| crystal | symmetry | theory | enthalpy of formation [eV atom⁻¹] |
|---|---|---|---|
| Y$_2$ZrO$_5$ | Pnma, no. 62 | DFT (PBEsol) | -3.60 |
| HoCr$_3$Mn$_4$O$_{12}$ | Im$\bar{3}$, no. 204 | PBE+U | -2.19 |
| SnPtS$_4$ | P2/m, no. 10 | PET-MAD-S 1.6+D3(BJ) (machine-learned potential) | -0.57 |
| GeTaCSn | R3m, no. 160 | DFT (LDA) | 0.38 |